Simulation summary

amorphous SiO2 with 4.1 OH per nm², Mo(CO)6 adsorbed on a full inhibitor layer of (dimethylamino)trimethylsilane (bound by SiMe3(NMe2) + H* → SiC3H9* + C2H7N; 2.8 per nm²), less one molecule per cell,, 1.45 nm² cell by transition-state theory on HSE06-D3(BJ)//r2SCAN+rVV10 (remark: not checked against measurements; one patch of a glass that a learned potential made; the slab has a lower form; with estimated vibrations) → Arrhenius activation energy for molecular desorption (250 °C) 0.58 eV, log10 k_des (k_des in s⁻¹) for desorption of the intact molecule at 150 °C 9.5, log10 k_des (k_des in s⁻¹) for desorption of the intact molecule at 250 °C 10.9, log10 k_des (k_des in s⁻¹) for desorption of the intact molecule at 350 °C 11.8
amorphous Si3N4 with 4.3×10¹⁴ cm⁻² NH2 and 4.3×10¹⁴ cm⁻² NH, tricarbonyl(2,3-dimethylbutadiene)ruthenium adsorbed on a full inhibitor layer of acetylacetone (enol) (bound by Hacac + NH2* → C5H7O2* + NH3; 3.4 per nm²), less one molecule per cell,, 1.16 nm² supercell by transition-state theory on HSE06-D3(BJ)//r2SCAN+rVV10 (remark: not checked against measurements; one patch of a glass that a learned potential made; the slab has a lower form; with estimated vibrations) → Arrhenius activation energy for molecular desorption (250 °C) 0.59 eV, log10 k_des (k_des in s⁻¹) for desorption of the intact molecule at 150 °C 11.4, log10 k_des (k_des in s⁻¹) for desorption of the intact molecule at 250 °C 12.7
bare W(110) slab, tetrakis(dimethylamido)zirconium adsorbed on a full inhibitor layer of bis(dimethylamino)dimethylsilane (bound by SiMe2(NMe2)2 → SiC4H12N* + C2H6N*; 1.3 per nm²), less one molecule per cell,, 1.48 nm² supercell by transition-state theory on r2SCAN+rVV10 (remark: not checked against measurements; its electronic state is in doubt; with estimated vibrations) → Arrhenius activation energy for molecular desorption (250 °C) 2.61 eV, log10 of the prefactor of molecular desorption in s⁻¹ at 250 °C 24.1, log10 k_des (k_des in s⁻¹) for desorption of the intact molecule at 150 °C -7.0, log10 k_des (k_des in s⁻¹) for desorption of the intact molecule at 250 °C -1.0, log10 k_des (k_des in s⁻¹) for desorption of the intact molecule at 350 °C 3.0